Computed values

Au4 O4 Zr1 in I-4m2 by r2SCAN meta-GGA -> volume 15.4 Å³/atom
gamma-silicon nitride in Fd-3m by AFQMC on cohesion (with the RPA's size correction) -> cohesive energy by AFQMC 5.97 eV per atom, share of the cohesive energy that comes from correlation 41 %; vs measured: Si3N4 (hexagonal): cohesive energy 5.93 eV per atom (atomization energy from thermochemical data at 298 K)